Crystal  Space group  Functional  Bulk modulus K [GPa]
La2Zr3SnSi3  P21  r²SCAN  95